First-principles data

- (0001)-oriented AlN with three-quarters of a monolayer of fluorine atoms, referenced to the topmost aluminum layer, surface Al atom (bonded to 3 N, and to Cl of the adsorbate; 1.9 Å below the adsorbate-free surface's top heavy atom) beside reacted SiH2Cl2 (split into ClH2Si (on Al and F) and Cl (on Al)), coverage 1.00 per nm²: r2SCAN+rVV10 (remark: the slab has an unscreened polarization field; other products may be lower) d_min(Al–N) 1.85 angstrom, distance from Al to its farthest bonded N neighbor 1.87 angstrom, distance from surface Al to the bonded Cl atom of the adsorbate 2.42 angstrom